Simulation summary

- Au2ZnF12 (C2/c): r²SCAN effective mass of electrons at an angle of 4° to the normal of the (100) plane 3.2 m₀, electron effective mass at 4° from the c axis 5.9 m₀, electron effective mass along the b axis 7.0 m₀
- Ba(IO3)2·H2O (C2/c): r²SCAN electron effective mass at 3° from the c axis 0.51 m₀, effective mass of electrons at an angle of 3° to the normal of the (100) plane 1.5 m₀, electron effective mass along the b axis 4.1 m₀